DFT results

PBEsol on r2SCAN+rVV10 geometries predicts that Fe in place of Ti paired with a vacancy of O at the head-to-tail 90° domain wall on (101) in tetragonal PbTiO3 (charge +1, defect at (0.5, 0.5, 0.5) and (0.5, 0, 0.5) of the non-polar parent's cell, one defect per 89 Å² of wall) (remark: not checked against measurements; the periodic cell distorts the wall's potential step; uncorrected for its images' field, which can attract the wall) has a trapping energy of the defect at the domain wall, positive if attractive of 0.257 eV and a magnitude of the defect energy difference between the two domains of 0.007 eV.
r2SCAN-D4/SMD//B3LYP-D4 with 12 explicit outer waters gives the aqueous half-reaction [CuF2(H2O)4] + e⁻ ⇌ [CuF2(H2O)2]⁻ + 2 H2O (remark: the method's mean absolute error on like measurements is 0.30 V; a structure keeps a stray imaginary mode) a standard electrode potential vs SHE of -0.07 V.
r2SCAN meta-GGA gives the bcc W(110) / 1 atomic plane of rock-salt TiN(001) / bcc W(110) junction (bottom/middle/top, surface cell ratio 15:12:15, ε_max = 2.2%, in-plane rotation of close-packed rows between adjacent crystals 8° (lower interface), 8° (upper interface)) (remark: an idealized interface; a layer is distorted or partly rebuilt; a lower structure may exist) an interfacial interlayer distance at the upper TiN/W interface of 2.39 angstrom, a closest N-W approach between the TiN and the upper W of 2.02 angstrom and a closest Ti-W approach between the TiN and the upper W of 2.77 angstrom.
transition-state theory on r2SCAN+rVV10 predicts that the reaction Ru(PhEt)(Et-chd) → C16H21Ru* + H* (by C-H scission; Ru(PhEt)(Et-chd) = (1-ethyl-1,4-cyclohexadiene)(ethylbenzene)ruthenium) on bare platinum(111) (1.07 nm² periodic slab, gas held at 10 Pa) (remark: this method missed its lab check on sticking probabilities; crowded by its periodic images; its electronic state is in doubt; the adsorbed molecule has a nearly broken bond; with estimated vibrations) has a log10 of the pre-exponential factor for the reaction from the adsorbed state in s⁻¹ at 250 °C of 13.8 and a log10 of the first-order rate constant for reaction of the adsorbed species, in s⁻¹, at 250 °C of 5.3.
r2SCAN+rVV10 predicts that a 3-layer stack of WSe2 in AbA BaB AbA stacking (sites lettered from the bottom, anions in capitals) has a distance between neighboring atomic planes at the interface of layers 1 and 2 from the bottom of 3.265 angstrom and a distance between neighboring atomic planes at the interface of layers 2 and 3 from the bottom of 3.265 angstrom.
ωB97X-D3(BJ) gives gaseous Ti(NMe2)(OH)⁻ (doublet, anion of: (dimethylamido)(hydroxo)titanium) a Hirshfeld charge of the titanium atom of -0.22 e, a Hirshfeld charge of the dimethylamido group of -0.45 e, a Hirshfeld (stockholder) charge of coordinated OH of -0.33 e, a Hirshfeld spin density on Ti of 1.05, a NMe2 Hirshfeld spin population of -0.04 and a Hirshfeld spin on the coordinated OH group of -0.01.
r2SCAN+rVV10 predicts that the reaction Ge-O + HF → Ge-F + H-O of one molecule with one Ge-O bond in glassy GeO2 (at one 1.77 Å bond picked for a low product, with the attacked Ge bonded to 4 O, and the leaving O to 2 Ge at an angle of 114° to the bond, in the product) (remark: a learned potential made the glass) has a Bader atomic charge Q of the attacked germanium centre of 2.56 e, a net Bader charge on the departing O of -1.23 e, a Bader charge on the F atom of the molecule of -0.70 e and a q_Bader(transferred H) of 0.65 e.
HSE06 ΔSCF predicts that an As atom (bonded to 2 Al at 2.45 Å and 2 Ga at 2.46 Å; 0.7 Å into the GaAs from the interface) in a stack of coherently strained AlAs on GaAs(001) (remark: atoms' shifts narrowly missed their lab check; one small model of the interface) has a core-level shift (CLS) of As 3d from its mean binding energy at interior sites of the GaAs of -0.09 eV.
r2SCAN+rVV10 on rescaled r2SCAN geometries gives the V_W–B complex in tungsten silicide (I4/mmm) (B coordinated by 4 Si and 3 W, vacancy formation energy included, B referenced to α-rhombohedral boron and removed W to elemental W) (remark: not checked against measurements; vacancy energies converge slowly with the cell's size in this crystal) a heat of solution without zero-point correction of 5.27 eV.
DFT (PBEsol) predicts that the Al cluster of 3 atoms on the hydroxylated α-Al2O3(0001) surface, with 15.3 bridging OH per nm² (lowest-energy isomer identified, without surface reaction) (remark: the same calculation in r2SCAN+rVV10 missed its lab check; may include a change of the surface itself; rests on an intact structure that is metastable against reacting with the surface) has an Eb/n relative to isolated adatoms (positive = attractive) of 0.92 eV, a reaction energy for cluster(N) → cluster(N−1) + isolated adatom, all adsorbed of 2.11 eV, an E_f/atom, referenced to the bulk metal of 1.58 eV and a binding energy per atom relative to free atoms (positive = bound) of 2.23 eV.
ωB97X-D3(BJ) predicts that the gas-phase reaction Al(CH3CH(CH3)O)(CH3)2 + Si(OH)(OSiH3)3 → Al(CH3)2(OH) + Si(OSiH3)3(OCH(CH3)2) (second reactant: a molecular model of a lone silanol; surface modeled: silica) has a length of the first reactant's aluminum–oxygen bond undergoing reaction of 1.70 angstrom, a Mayer bond order of the first reactant's reacting aluminum–oxygen bond of 1.14, a Hirshfeld charge q_Al in reactant 1 of 0.61 e, a reacting Si-O bond distance in reactant 2 of 1.63 angstrom, a MBO of the reacting Si–O bond in reactant 2 of 1.34 and a Hirshfeld charge q(Si) at the reaction centre of the second reactant of 0.61 e.
r2SCAN+rVV10 gives the band of the antisymmetric C-H stretch of CH3 bonded to N (the 3rd highest in wavenumber of 3 such; one mode per cell) at the reacting site after the step O-H* + Hf(NEtMe)4 → O-Hf(NEtMe)3* + HNEtMe on (101) surface of α-cristobalite SiO2 with 4.9 Q³ silanols/nm² (cell area 1.6 nm²) (remark: the product may have lower forms) a mean bond distance of the stretching bonds of 1.102 angstrom and a k∥ (Cartesian, interatomic, along the bond) of 27.1 eV/Å².